DFT results

## Y:Hf₀.₅Zr₀.₅O₂ in the antipolar Pbca phase, 12.5 cation% Y, with compensating V_O on 3.12% of O sites, in-plane lattice fixed to the polar phase's (001) plane at 0% biaxial strain, most stable orientation of this phase, one Hf₁₄Zr₁₄Y₄O₆₂ special quasirandom structure
DFT-LDA results
remark: not checked against measurements
energy relative to the polar orthorhombic Pca2_1 film: 0.7 meV per formula unit

## Nd:HfO₂ in the antipolar Pbca phase, 6.25 cation% Nd, with compensating V_O on 1.56% of O sites, in-plane lattice fixed to the polar phase's (111) plane at -2% biaxial strain, most stable orientation of this phase, one Hf₃₀Nd₂O₆₃ special quasirandom structure
DFT (PBEsol) results
remark: not checked against measurements
energy relative to the polar orthorhombic Pca2_1 film: -7.6 meV per formula unit